Computed values

PET-MAD-S 1.6 (machine-learned potential) run on SrS2 (I4/mcm), at 4.5 GPa finished: orientation-averaged phonon thermal conductivity at 300 K = 7.999 W/m·K, basal-plane (⊥ c) lattice thermal conductivity at T = 300 K = 8.058 W/m·K, c-axis κ_lat at 300 K = 7.880 W/m·K, orientation-averaged phonon thermal conductivity at 300 K for isotopically pure material = 8.057 W/m·K
DFT (PBEsol) run on MgAgAsO4 (Cmcm) (remark: doubtful) finished: orientation-averaged phonon thermal conductivity at 300 K = 2.552 W/m·K, orientation-averaged phonon thermal conductivity at 300 K for isotopically pure material = 2.559 W/m·K
PET-OMAD-S+D3(BJ) (machine-learned potential) run on ordered GaAs0.5Sb0.5 (P-4m2), +1.5% biaxial strain in the (001) plane finished: orientation-averaged phonon thermal conductivity at 300 K = 16.05 W/m·K, basal-plane (⊥ c) lattice thermal conductivity at T = 300 K = 17.06 W/m·K, c-axis κ_lat at 300 K = 14.03 W/m·K, orientation-averaged phonon thermal conductivity at 300 K for isotopically pure material = 16.30 W/m·K
PET-OMAD-S (machine-learned potential) run on ordered MgS0.25Se0.75 (Pm-3m), +0.8% uniaxial strain along [110] finished: orientation-averaged phonon thermal conductivity at 300 K = 8.101 W/m·K, orientation-averaged phonon thermal conductivity at 300 K for isotopically pure material = 8.244 W/m·K
DFT (r2SCAN) run on LiBeP (P63/mmc) finished: orientation-averaged phonon thermal conductivity at 300 K = 6.566 W/m·K, basal-plane (⊥ c) lattice thermal conductivity at T = 300 K = 8.868 W/m·K, orientation-averaged phonon thermal conductivity at 300 K for isotopically pure material = 6.654 W/m·K
DFT (PBEsol) run on ordered Mg0.75Cd0.25Te (P-43m) finished: orientation-averaged phonon thermal conductivity at 300 K = 5.506 W/m·K, orientation-averaged phonon thermal conductivity at 300 K for isotopically pure material = 5.609 W/m·K
PET-OMat-S+D3(BJ) (machine-learned potential) run on Al2B3N5 (Imm2), at 9 GPa finished: orientation-averaged phonon thermal conductivity at 300 K = 118.6 W/m·K, orientation-averaged phonon thermal conductivity at 300 K for isotopically pure material = 123.0 W/m·K
rev-vdW-DF2 run on GaAlO3 (R3m) (remark: doubtful) finished: orientation-averaged phonon thermal conductivity at 300 K = 6.741 W/m·K, basal-plane (⊥ c) lattice thermal conductivity at T = 300 K = 7.869 W/m·K, orientation-averaged phonon thermal conductivity at 300 K for isotopically pure material = 6.760 W/m·K
PET-MAD-S 1.6 (machine-learned potential) run on cadmoselite (CdSe), +1.12% shear strain between [1-100] and [0001] finished: orientation-averaged phonon thermal conductivity at 300 K = 6.745 W/m·K, basal-plane (⊥ c) lattice thermal conductivity at T = 300 K = 6.673 W/m·K, c-axis κ_lat at 300 K = 6.889 W/m·K, orientation-averaged phonon thermal conductivity at 300 K for isotopically pure material = 6.899 W/m·K [experiment: unstrained CdSe (P63mc): thermal conductivity = 9 W/(m K) (300 K, approximate); unstrained CdSe (hexagonal, point group 6mm, P63mc): thermal conductivity = 6.2 W/(m K) (single crystal, in the basal plane, 293 K), thermal conductivity = 6.9 W/(m K) (single crystal, along c, 293 K)]
PET-OMat-S (machine-learned potential) run on InAlSb2 (P3m1), -2.25% biaxial strain in the (0001) plane finished: orientation-averaged phonon thermal conductivity at 300 K = 9.739 W/m·K, basal-plane (⊥ c) lattice thermal conductivity at T = 300 K = 10.14 W/m·K, c-axis κ_lat at 300 K = 8.942 W/m·K, orientation-averaged phonon thermal conductivity at 300 K for isotopically pure material = 9.800 W/m·K
DFT (r2SCAN) run on MgHgZn3Te5 (R3m) (remark: doubtful: two programs disagree under PBEsol) finished: orientation-averaged phonon thermal conductivity at 300 K = 2.705 W/m·K, c-axis κ_lat at 300 K = 1.285 W/m·K, orientation-averaged phonon thermal conductivity at 300 K for isotopically pure material = 2.773 W/m·K
PET-OMAD-S (machine-learned potential) run on SrCu2O2 (I41/amd) finished: orientation-averaged phonon thermal conductivity at 300 K = 1.543 W/m·K, basal-plane (⊥ c) lattice thermal conductivity at T = 300 K = 1.491 W/m·K, c-axis κ_lat at 300 K = 1.647 W/m·K, orientation-averaged phonon thermal conductivity at 300 K for isotopically pure material = 1.546 W/m·K
PET-OMat-S+D3(BJ) (machine-learned potential) run on ordered Mg0.25Zn0.75Te (P-43m) finished: orientation-averaged phonon thermal conductivity at 300 K = 10.69 W/m·K, orientation-averaged phonon thermal conductivity at 300 K for isotopically pure material = 11.04 W/m·K
PET-OMAD-S (machine-learned potential) run on Mg3Zn2O5 (R-3m), at 6 GPa finished: orientation-averaged phonon thermal conductivity at 300 K = 11.38 W/m·K, basal-plane (⊥ c) lattice thermal conductivity at T = 300 K = 13.20 W/m·K, c-axis κ_lat at 300 K = 7.722 W/m·K, orientation-averaged phonon thermal conductivity at 300 K for isotopically pure material = 11.74 W/m·K
PET-MAD-S 1.6 (machine-learned potential) run on ordered Mg0.5Zn0.5O (R-3m) finished: orientation-averaged phonon thermal conductivity at 300 K = 11.73 W/m·K, basal-plane (⊥ c) lattice thermal conductivity at T = 300 K = 12.37 W/m·K, c-axis κ_lat at 300 K = 10.46 W/m·K, orientation-averaged phonon thermal conductivity at 300 K for isotopically pure material = 12.04 W/m·K
DFT (r2SCAN) run on wurtzite MgTe finished: orientation-averaged phonon thermal conductivity at 300 K = 16.09 W/m·K, basal-plane (⊥ c) lattice thermal conductivity at T = 300 K = 15.06 W/m·K, c-axis κ_lat at 300 K = 18.16 W/m·K, orientation-averaged phonon thermal conductivity at 300 K for isotopically pure material = 17.00 W/m·K
PET-OMat-S (machine-learned potential) run on La2Se3 (R-3c) finished: orientation-averaged phonon thermal conductivity at 300 K = 1.857 W/m·K, basal-plane (⊥ c) lattice thermal conductivity at T = 300 K = 1.762 W/m·K, c-axis κ_lat at 300 K = 2.045 W/m·K, orientation-averaged phonon thermal conductivity at 300 K for isotopically pure material = 1.868 W/m·K
PET-OMat-S (machine-learned potential) run on ZnSiN2 (R3m), at 6 GPa finished: orientation-averaged phonon thermal conductivity at 300 K = 51.94 W/m·K, basal-plane (⊥ c) lattice thermal conductivity at T = 300 K = 56.26 W/m·K, c-axis κ_lat at 300 K = 43.28 W/m·K, orientation-averaged phonon thermal conductivity at 300 K for isotopically pure material = 59.80 W/m·K
PET-OMat-S (machine-learned potential) run on B4 MgS finished: orientation-averaged phonon thermal conductivity at 300 K = 33.76 W/m·K, basal-plane (⊥ c) lattice thermal conductivity at T = 300 K = 32.97 W/m·K, c-axis κ_lat at 300 K = 35.34 W/m·K, orientation-averaged phonon thermal conductivity at 300 K for isotopically pure material = 35.45 W/m·K
DFT (r2SCAN) run on MgCdTe2 (P-4m2) finished: orientation-averaged phonon thermal conductivity at 300 K = 6.152 W/m·K, basal-plane (⊥ c) lattice thermal conductivity at T = 300 K = 6.432 W/m·K, c-axis κ_lat at 300 K = 5.592 W/m·K, orientation-averaged phonon thermal conductivity at 300 K for isotopically pure material = 6.313 W/m·K
DFT (PBEsol) run on HfSnGe2O8 (C2/m) (remark: doubtful: two programs disagree under PBEsol) finished: orientation-averaged phonon thermal conductivity at 300 K = 16.04 W/m·K
DFT (r2SCAN) run on ordered K0.5Na0.5ZnP (P-3m1) finished: orientation-averaged phonon thermal conductivity at 300 K = 5.470 W/m·K, basal-plane (⊥ c) lattice thermal conductivity at T = 300 K = 7.333 W/m·K, c-axis κ_lat at 300 K = 1.744 W/m·K, orientation-averaged phonon thermal conductivity at 300 K for isotopically pure material = 5.688 W/m·K
DFT (r2SCAN) run on ordered LiBeP0.5Sb0.5 (P4mm) finished: orientation-averaged phonon thermal conductivity at 300 K = 3.639 W/m·K, orientation-averaged phonon thermal conductivity at 300 K for isotopically pure material = 3.649 W/m·K
PET-OMAD-S (machine-learned potential) run on Sn3HfO8 (Cmmm) finished: orientation-averaged phonon thermal conductivity at 300 K = 23.42 W/m·K, orientation-averaged phonon thermal conductivity at 300 K for isotopically pure material = 24.08 W/m·K
DFT (PBEsol) run on AuPO4 (I-4) (remark: doubtful: two programs disagree under PBEsol) finished: orientation-averaged phonon thermal conductivity at 300 K = 21.68 W/m·K, basal-plane (⊥ c) lattice thermal conductivity at T = 300 K = 29.16 W/m·K, orientation-averaged phonon thermal conductivity at 300 K for isotopically pure material = 21.69 W/m·K
DFT (r2SCAN) run on NaIrTe2 (P-3m1) finished: orientation-averaged phonon thermal conductivity at 300 K = 6.787 W/m·K, basal-plane (⊥ c) lattice thermal conductivity at T = 300 K = 9.518 W/m·K, c-axis κ_lat at 300 K = 1.327 W/m·K, orientation-averaged phonon thermal conductivity at 300 K for isotopically pure material = 6.893 W/m·K
DFT (PBEsol) run on anatase TiO2 finished: orientation-averaged phonon thermal conductivity at 300 K = 9.997 W/m·K, orientation-averaged phonon thermal conductivity at 300 K for isotopically pure material = 10.03 W/m·K [experiment: TiO2 (anatase, I41/amd): thermal conductivity = 5.7 W/(m K) (300 nm polycrystalline sputtered film, through-thickness, electrical conductivity below 3 S/m, pulsed light heating thermoreflectance)]
PET-OMat-S (machine-learned potential) run on ordered GaP0.6As0.4 (I-4m2) finished: orientation-averaged phonon thermal conductivity at 300 K = 27.34 W/m·K, basal-plane (⊥ c) lattice thermal conductivity at T = 300 K = 31.44 W/m·K, orientation-averaged phonon thermal conductivity at 300 K for isotopically pure material = 27.96 W/m·K
PET-MAD-S 1.6 (machine-learned potential) run on ordered Cd0.875Zn0.125S (P3m1) finished: orientation-averaged phonon thermal conductivity at 300 K = 6.464 W/m·K, basal-plane (⊥ c) lattice thermal conductivity at T = 300 K = 6.767 W/m·K, c-axis κ_lat at 300 K = 5.857 W/m·K, orientation-averaged phonon thermal conductivity at 300 K for isotopically pure material = 6.661 W/m·K
PET-OMat-S+D3(BJ) (machine-learned potential) run on BeZn2Te3 (Cmc21) finished: orientation-averaged phonon thermal conductivity at 300 K = 13.16 W/m·K, orientation-averaged phonon thermal conductivity at 300 K for isotopically pure material = 13.71 W/m·K
PET-MAD-S 1.6 (machine-learned potential) run on ordered In0.25Ga0.75P0.25As0.75 (Amm2) finished: orientation-averaged phonon thermal conductivity at 300 K = 17.85 W/m·K, orientation-averaged phonon thermal conductivity at 300 K for isotopically pure material = 18.02 W/m·K
DFT (r2SCAN) run on zinc-blende ZnO finished: orientation-averaged phonon thermal conductivity at 300 K = 54.10 W/m·K [experiment: ZnO (hexagonal, P63mc): thermal conductivity = 54 W/(m K) (300 K, mean over crystal axes)]